transition-state theory on r2SCAN+rVV10 predicts that the reaction O-H* + HfCl4 → O-HfCl3* + HCl at a full inhibitor layer of (dimethylamino)dimethyl(octyl)silane (bound by SiMe2(nOct)(NMe2) + H* → SiC10H23* + C2H7N; 2.8 per nm²) on amorphous SiO$_2$ surface bearing 4.1 OH groups per nm² (1.45 nm² periodic slab, gas held at 10 Pa) (remark: not checked against measurements; one patch of a glass that a learned potential made; the slab has a lower form; with estimated vibrations) has an Arrhenius activation energy of the reaction from the adsorbed state at 250 °C of 2.03 eV, a log10 of the pre-exponential factor for the reaction from the adsorbed state in s⁻¹ at 250 °C of 11.6, a lg(k/s⁻¹) for the reaction starting from the adsorbed state, 250 °C of -7.9, a decadic logarithm of the reverse reaction rate constant, k in s⁻¹, at 250 °C of 12.0 and a log10 γ (γ = reaction probability per collision) at 250 °C of -19.2. transition-state theory on r2SCAN+rVV10 gives the reaction F* + MoO2Cl2 → MoO2FCl2* (bound by one of its O in the place of that F) on F-terminated TiN(111) (a full F monolayer on the sites of the next N layer) (0.93 nm² periodic slab, gas held at 10 Pa) (remark: this method missed its lab check on sticking probabilities; a higher saddle may lie on the way; includes a rearrangement of the surface; the saddle may be that of another motion) an Arrhenius activation energy of the reaction from the adsorbed state at 250 °C of 0.02 eV, a log10 of the pre-exponential factor for the reaction from the adsorbed state in s⁻¹ at 250 °C of 13.0, a lg(k/s⁻¹) for the reaction starting from the adsorbed state, 250 °C of 12.8 and a log10 of forward reaction events per site per second at 250 °C, disregarding the reverse reaction of 4.2. transition-state theory on rev-vdW-DF2//r2SCAN+rVV10 predicts that the reaction CCTBA → Co2(CO)5(C6H10)* + CO* (CCTBA = dicobalt hexacarbonyl tert-butylacetylene) at a full inhibitor layer of aniline (bound by aniline → C6H6N* + ½ H2; 5.4 per nm²) on Cu (111), bare (1.48 nm² periodic slab, gas held at 10 Pa) (remark: not checked against measurements; a structure isn't fully relaxed; a surface atom is drawn up, over an unknown barrier; from a constrained structure, not a true saddle; its electronic state is in doubt; with estimated vibrations) has an Arrhenius activation energy of the reaction from the adsorbed state at 250 °C of 1.90 eV, a lg(k/s⁻¹) for the reaction starting from the adsorbed state, 250 °C of -3.6 and a log10 of forward reaction events per site per second at 250 °C, disregarding the reverse reaction of -13.8. transition-state theory on HSE06-D3(BJ)//r2SCAN+rVV10 predicts that the reaction N-H* + Al(iBu)3 → N-Al(iBu)2* + isobutane (Al(iBu)3 = triisobutylaluminium) on non-crystalline Si$_3$N$_4$ with 4.3 surface NH$_2$ and 4.3 surface NH per square nanometer (2.33 nm² periodic slab, gas held at 10 Pa) (remark: r2SCAN+rVV10 missed its lab check on sticking probabilities; a lower path may exist; its edge-sharing tetrahedra may be unusually reactive; one patch of a glass that a learned potential made; the slab has a lower form) has an Arrhenius activation energy of the reaction from the adsorbed state at 250 °C of 1.10 eV, a lg(k/s⁻¹) for the reaction starting from the adsorbed state, 250 °C of 0.1, a decadic logarithm of the reverse reaction rate constant, k in s⁻¹, at 250 °C of -8.5 and a log10 γ (γ = reaction probability per collision) at 250 °C of -0.4. transition-state theory on r2SCAN+rVV10 gives the reaction Mo(PhEt)2 → C16H19Mo* + H* (by C-H scission; Mo(PhEt)2 = bis(ethylbenzene)molybdenum) at a full inhibitor layer of butanethiol (bound by BuSH → C4H9S* + ½ H2; 6.1 per nm²), less one molecule per cell, on bare W(110) (1.48 nm² cell, gas at 10 Pa) (remark: not checked against measurements; an unconfirmed saddle; the reference layer relaxed to a lower form; with estimated vibrations) an Arrhenius activation energy of the reaction from the adsorbed state at 250 °C of 1.27 eV, a log10 of the pre-exponential factor for the reaction from the adsorbed state in s⁻¹ at 250 °C of 11.6, a lg(k/s⁻¹) for the reaction starting from the adsorbed state, 250 °C of -0.6 and a decadic logarithm of the reverse reaction rate constant, k in s⁻¹, at 250 °C of 10.0. transition-state theory on optB88-vdW//r2SCAN+rVV10 gives the reaction ZnEt2 → C4H9Zn* + H* (by C-H scission; ZnEt2 = diethylzinc) at a full inhibitor layer of butanethiol (bound by BuSH → C4H9S* + ½ H2; 5.9 per nm²) on Mo (110), bare (1.54 nm² periodic slab, gas held at 10 Pa) (remark: not checked against measurements; from a constrained structure, not a true saddle; the inhibitors move aside, over an unknown barrier; the top may be a constrained point on the way into the layer; with estimated vibrations) an Arrhenius activation energy of the reaction from the adsorbed state at 250 °C of 2.35 eV, a lg(k/s⁻¹) for the reaction starting from the adsorbed state, 250 °C of -10.0 and a log10 γ (γ = reaction probability per collision) at 250 °C of -23.0. transition-state theory on rev-vdW-DF2//r2SCAN+rVV10 predicts that the reaction [C4H9S]* + TiI4 → I* + [C4H9S]TiI3 at a full inhibitor layer of butanethiol (bound by BuSH → C4H9S* + ½ H2; 5.7 per nm²) on bare Ru(0001) (1.57 nm² cell, gas at 10 Pa) (remark: not checked against measurements; a higher saddle may lie on the way; an inhibitor lifts off the surface, over an unknown barrier; from a constrained structure, not a true saddle; includes a rearrangement of the surface; the top may be a constrained point on the way into the layer; with estimated vibrations) has an Arrhenius activation energy of the reaction from the adsorbed state at 400 °C of 2.74 eV, a lg(k/s⁻¹) for the reaction starting from the adsorbed state, 400 °C of -8.2, a decadic logarithm of the reverse reaction rate constant, k in s⁻¹, at 400 °C of 2.2 and a log10 γ (γ = reaction probability per collision) at 400 °C of -21.5. transition-state theory on ωB97M-V//r2SCAN+rVV10 gives the reaction Hf(NMe2)4 → HfC8H24N4(H)* (in which the surface's O-H bond parts, with what it took from the surface in brackets; Hf(NMe2)4 = tetrakis(dimethylamido)hafnium) at a full inhibitor layer of CF3C2H4SH (bound by CF3C2H4SH + OH* → C3H4SF3* + H2O; 3.3 per nm²) on amorphous HfO2 with 6.7 OH per nm² (1.19 nm² cell, gas at 10 Pa) (remark: not checked against measurements; from a constrained structure, not a true saddle; one patch of a glass that a learned potential made; with estimated vibrations) an Arrhenius activation energy of the reaction from the adsorbed state at 250 °C of 0.23 eV, a lg(k/s⁻¹) for the reaction starting from the adsorbed state, 250 °C of 7.7, a decadic logarithm of the reverse reaction rate constant, k in s⁻¹, at 250 °C of 6.9 and a log10 of forward reaction events per site per second at 250 °C, disregarding the reverse reaction of 0.2.